Simulation summary

r²SCAN+rVV10 with HSE06 band edges run on AgMg(110) on ScN(001) (rock salt structure) finished: E_c − E_F at the interface = -0.37 eV
r²SCAN+rVV10 with HSE06 band edges run on interface between Ni(001) and ThO2(110) finished: E_c − E_F at the interface = 3.20 eV